First-principles data

Compound  Space group  System  Method  Result
TlYbSSe  R3m  (11-20) surface plane, 8.4 Å film  PET-OMat-S (machine-learned potential)  surface energy σ 0.5 J/m2
CdZnIn4O8  F-43m  neutral O vacancy (next to 3 In and 1 Zn), 28-atom cell, from the pure elements  PBE  energy of formation 3.6 eV
ordered Sn0.5Ge0.5O2  I41md  -  PBEsol  maximum phonon frequency at Γ (simulation cell) 797.4 cm-1
Al2CO  P-6m2  (11-20) surface plane, 6.9 Å film  HSEsol  computed electronic band gap 3.3 eV